formula	system	functional	remark	result
V_OH defect (one H inside an O vacancy) in a-In-Ga-Mg-O with In:Ga:Mg = 1:1:1	averaged over sites, E_F = CBM, ½O2 and ½H2 references	HISS	a learned potential made the glass; not checked against measurements; some of its traps are shallow in r2SCAN, and may ionise in a larger cell	formation energy of the defect in the -1 charge state 4.20 eV
amorphous InGaZnO4 (quenching rate = 270 K/ps) with one O atom replaced by Cl	at an O site with original Zn–O bonds of 1.87 and 1.98 Å and In–O bonds of 2.08 and 2.22 Å, E_F at the CBM, referenced to ½Cl2 and ½O2	HSE06 (relaxed in HSE06)	a learned potential made the glass; not checked against measurements; one site in one model; includes a lasting rearrangement of the glass	formation energy of the defect in the +1 charge state 0.90 eV
Ga substituting for Al near the interface of Al2O3 on GaN(0001)	2.2 Å into the amorphous Al2O3 from interface 1, the Ga face, (0001), of GaN against Al2O3, at a site bonded to 5 O, Fermi level at the VBM of GaN, against α-Ga and fcc Al	HISS	one site in one model; includes a wider rearrangement of the stack; a hybrid's energy for a metal is a doubtful reference; not checked against measurements	formation energy, charge state 0 2.73 eV
SiCl3 adsorbate on the Si-terminated (011) surface of PtSi (axis setting b < a < c) precovered with 10.1 Pt atoms per nm²	in-plane cell area 1.58 nm²	RPBE//rev-vdW-DF2	the same calculation in rev-vdW-DF2 missed its lab check on clean surfaces; an adsorbed state may be short-lived	formation energy (gas-phase references: HCl, SiH4, H2) -3.10 eV; ΔE_ads relative to the clean surface (positive = weaker adsorption) -0.53 eV
adsorbed hydrogen atom on an iridium (211) surface already bearing 1.6 acetylacetonate groups per square nanometer	1.82 nm² cell, acac: acetylacetonate	optB88-vdW//rev-vdW-DF2	the same calculation in rev-vdW-DF2 missed its lab check on clean surfaces; the layer has a lower arrangement that the search missed; the search may have missed a lower arrangement of the layer	formation energy w.r.t. H2 gas -0.69 eV
dmap adsorbed on Al-terminated θ-CuAl2(001) precovered with 10.9 O per nm²	1.83 nm² cell, dmap: 1-dimethylamino-2-propoxide	r2SCAN+rVV10//rev-vdW-DF2	the same calculation in rev-vdW-DF2 missed its lab check on clean surfaces; the surface itself rearranges; the layer has a lower arrangement that the search missed	formation energy referenced to gas-phase CH4, H2O, NH3 and H2 1.94 eV
SiHI2 on Ni-terminated δ-Ni2Si(100) (b < a < c setting) with 2.9 PF3 nm⁻² preadsorbed	in-plane cell area 1.05 nm²	rev-vdW-DF2	this method missed its lab check on clean surfaces; the layer rearranges into a higher form than its reference, and a lower one may exist	formation energy (gas-phase references: HI, SiH4, H2) -3.53 eV
Si vacancy near the SiO2/relaxed Si0.25Ge0.75(001) interface	0.2 Å into the amorphous SiO2 from interface 1, at a site bonded to 2 O + 2 Si, Fermi level at the VBM of Si0.25Ge0.75, against Si	DFT-r2SCAN	one site in one model; the defect moves or rebonds away from this site; includes a wider rearrangement of the stack; not checked against measurements	formation energy, charge state -1 2.47 eV
SiI2OCH(CH2N(CH3)2)(CH3) adsorbed on Ni/Si-terminated NiSi(111) precovered with 10.4 O per nm²	1.54 nm² cell	RPBE//rev-vdW-DF2	the same calculation in rev-vdW-DF2 missed its lab check on clean surfaces; the surface itself rearranges; the layer rearranges into a lower form than its reference; an adsorbed state may be short-lived; may include a further rebuilding of the surface	formation energy (against CH4(g), NH3(g), H2O(g), SiH4(g), HI(g) and H2(g)) 4.65 eV; ΔE_ads relative to the clean surface (positive = weaker adsorption) 1.07 eV
V_O defect in the interface region of a-La2O3 on a-HfO2	5.8 Å inside amorphous La2O3 from interface 2, site with 4 bonds to La, E_F set at E_V of amorphous La2O3, exchange with O2 molecules	DFT-r2SCAN	one site in one model; a lower electronic state wasn't relaxed; includes a wider rearrangement of the stack; not converged with the cell's size; not checked against measurements	formation energy, charge state 0 6.39 eV
N(CH3)2 at Al-terminated ZrAl3(110) (D0₂₃ phase)	-	rev-vdW-DF2	this method missed its lab check	formation energy (gas-phase references: CH4, NH3, H2) 0.26 eV
H at an interstitial site near the interface between (1-100)-oriented 4H-SiC and its SiO2 overlayer	1.8 Å into the amorphous SiO2 from interface 2, bonded to 1 O at charge +1, bonded to 1 C at charge -1, Fermi level at the VBM of 4H-SiC, against H2 molecules	HISS	one site in one model; not converged with the cell's size; its depth differs with its charge; not checked against measurements	formation energy, charge state -1 1.26 eV